Ag1 In1 Se2 (No. 166) by PBEsol with the coupling to phonons → linear specific heat coefficient 8.34 mJ/(mol K²)
B2 Ca1 Rh3 (No. 191) by PBEsol with the coupling to phonons → linear specific heat coefficient 2.84 mJ/(mol K²)
As1 Cu1 (No. 194) by PBEsol with the coupling to phonons → linear specific heat coefficient 3.50 mJ/(mol K²)
Hf1 Si1 V1 (No. 129) by PBEsol with the coupling to phonons → linear specific heat coefficient 3.71 mJ/(mol K²)
FeB-type ThSi by PBEsol with the coupling to phonons → linear specific heat coefficient 4.44 mJ/(mol K²)
Ce1 Ru1 Sn1 (No. 12) by PBEsol with the coupling to phonons → linear specific heat coefficient 5.92 mJ/(mol K²)
A15 Nb₃Bi by PBEsol with the coupling to phonons → linear specific heat coefficient 4.52 mJ/(mol K²)
C2 Pa1 Ta1 (No. 166) by PBEsol with the coupling to phonons → linear specific heat coefficient 4.97 mJ/(mol K²)
Zr₂CS MAX phase by PBEsol with the coupling to phonons → linear specific heat coefficient 1.73 mJ/(mol K²)
Ag1 La1 Mg1 (No. 189) by PBEsol with the coupling to phonons → linear specific heat coefficient 11.91 mJ/(mol K²)
La2 Mg1 Sc1 (No. 225) by PBEsol with the coupling to phonons → linear specific heat coefficient 18.85 mJ/(mol K²)
CaSiH (R-3m) by PBEsol with the coupling to phonons → linear specific heat coefficient 1.67 mJ/(mol K²)
C3 Nb2 Ta1 (No. 194) by PBEsol with the coupling to phonons → linear specific heat coefficient 8.51 mJ/(mol K²)
Ga4 Lu1 Mo2 (No. 139) by PBEsol with the coupling to phonons → linear specific heat coefficient 11.70 mJ/(mol K²)
SrRh2SbAs (I4mm) by PBEsol with the coupling to phonons → linear specific heat coefficient 10.92 mJ/(mol K²)
Ag2 Ra1 Rb4 Sr1 (No. 160) by PBEsol with the coupling to phonons → linear specific heat coefficient 14.28 mJ/(mol K²)
B2 Ir2 La1 (No. 139) by PBEsol with the coupling to phonons → linear specific heat coefficient 4.75 mJ/(mol K²)
Ce1 In1 Rh1 (No. 189) by PBEsol with the coupling to phonons → linear specific heat coefficient 14.94 mJ/(mol K²)
Be2 Pt3 Sr1 (No. 191) by PBEsol with the coupling to phonons → linear specific heat coefficient 5.38 mJ/(mol K²)
Lu1 S2 Sc1 (No. 59) by PBEsol with the coupling to phonons → linear specific heat coefficient 7.80 mJ/(mol K²)
Li1 P1 Ru1 (No. 129) by PBEsol with the coupling to phonons → linear specific heat coefficient 2.70 mJ/(mol K²)
Ge1 Pt2 (No. 139) by PBEsol with the coupling to phonons → linear specific heat coefficient 2.45 mJ/(mol K²)
H1 Nb2 Ru1 (No. 140) by PBEsol with the coupling to phonons → linear specific heat coefficient 14.22 mJ/(mol K²)
RhBe4Ge (F-43m) by PBEsol with the coupling to phonons → linear specific heat coefficient 3.53 mJ/(mol K²)
Mg2Ir3Ge (P63/mmc) by PBEsol with the coupling to phonons → linear specific heat coefficient 25.93 mJ/(mol K²)
Ag3 Ba1 Pt1 (No. 107) by PBEsol with the coupling to phonons → linear specific heat coefficient 5.39 mJ/(mol K²)
Al7 Li1 (No. 225) by PBEsol with the coupling to phonons → linear specific heat coefficient 9.44 mJ/(mol K²)
Pt1 Sr1 Tl2 (No. 63) by PBEsol with the coupling to phonons → linear specific heat coefficient 7.52 mJ/(mol K²)
Ba2BiSb2 (Immm) by PBEsol with the coupling to phonons → linear specific heat coefficient 12.49 mJ/(mol K²)
N3 Nb2 (No. 115) by PBEsol with the coupling to phonons → linear specific heat coefficient 4.42 mJ/(mol K²)
YGe3 (Cmcm) by PBEsol with the coupling to phonons → linear specific heat coefficient 4.65 mJ/(mol K²)
Ti3O (P6322) by PBEsol with the coupling to phonons → linear specific heat coefficient 13.93 mJ/(mol K²)